W(110) with a 0.5 ML p(2×1) O overlayer in threefold hollow sites, reaction WF6 → WF5* + F* (dissociative adsorption), surface supercell of 1.13 nm² | r2SCAN+rVV10 (remark: a structure isn't fully relaxed; the saddle covers only part of the step; the saddle may be that of another motion) | transition-state Bader charge of the reacting F atom -0.72 e
diamond(100)-(2×1), with one H on each dimer atom, etch step (*C)2(*CH)CH + HF(g) → (*C)2CHF + *CH2 (HF breaking the C-C dimer bond), 1.01 nm² cell | r2SCAN+rVV10 (remark: charges from the smooth valence density) | transition-state Bader charge q of the reacting fluorine atom -0.76 e | transition-state Bader charge q of the reacting hydrogen atom 0.18 e